Simulation summary

Task: estimate the DFT-PBEsol result for CdHgAsBr (R3m) (uniaxial strain ε = -1.2% along [0001]).
Answer: volume 30.6 Å³/atom

Task: estimate the DFT (LDA) result for ordered CaTi₀.₅Zr₀.₅O₃ (P4/mmm).
Answer: calculated band gap 2.31 eV

Task: estimate the DFT-PBE result for SnSi₂CGe₂ (Imm2) (uniaxial strain ε = +1.6% along [010]).
Answer: density of states within about 0.2 eV of the Fermi level 0.014 states/eV per atom, energy relative to the unstrained cell 2.496 meV/atom and uniaxial stress, positive in tension 2.508 GPa

Task: estimate the PBE+D3(BJ) result for Tl₂Na₂OBr₂ (I4/mmm).
Answer: volume 28.8 Å³/atom

Task: estimate the PET-OMat-S (machine-learned potential) result for yttrium scandium gallium nitride (Y₂Sc₄GaN₇) (R3m) (remark: without LO-TO splitting).
Answer: top optical phonon 623 cm-1

Q: What does PET-OMat-S (machine-learned potential) give for intermetallic TiTaWAl₉ (Fmm2) (remark: without LO-TO splitting)?
A: The top optical phonon is 392 cm-1.

Q: What does DFT-r2SCAN give for WTi₃Si₂Ge₂ (Pm) ((001) in-plane biaxial strain of -1.2%)?
A: The volume is 15.1 Å³/atom.

Q: What does PBE+D3(BJ) give for MnC2O6 (P21/c) (-2.4% biaxial strain in the (001) plane)?
A: The net moment is 0.33 μB/atom.

Q: What does PET-OMat-S (machine-learned potential) give for ZrWTi2N4 (P-3m1)?
A: The elastic constant C44 is 158.0 GPa, the Poisson's ratio (Hill average) is 0.260, the longitudinal speed of sound in a polycrystal is 7.462 km/s, the transverse speed of sound in a polycrystal is 4.249 km/s and the elastic Debye temperature is 640.1 K.

Q: What does DFT-PBEsol give for SnHg3Hf4O12 (Im-3)?
A: The mean electron mass is 2.88 m_e.

Q: What does DFT-PBE give for ordered Ge₀.₅Si₀.₅O₂ (F4̄3m) (using the SnSiO₄ cell parameters) (remark: doubtful)?
A: The hole mass (harmonic mean over directions) is 1.905 m_e.

Experiment gives PbSe (Fm-3m) a shear modulus of 25.4 GPa, a Young's modulus of 65.2 GPa (rock salt, ultrasonic sound velocity), a C11 of 124 GPa (cubic), a C12 of 19.7 GPa (rock salt, 77.4 K) and a C44 of 16.42 GPa (rock salt, 195.8 K).
Q: What does DFT-PBE give for rock-salt PbSe (Fm-3m)?
A: The shear modulus (Hill average) is 27.33 GPa, the Young's modulus (Hill average) is 68.63 GPa, the elastic constant C11 is 115.7 GPa, the elastic constant C12 is 12.39 GPa and the elastic constant C44 is 17.32 GPa.